DFT results

HSE06 run on CoMnFe2O6 (space group R3, No. 146) finished: net magnetic moment μ = 0.0 μB/atom
PBE run on FeTiTa2O8 (space group P2, No. 3) finished: net magnetic moment μ = 0.0 μB/atom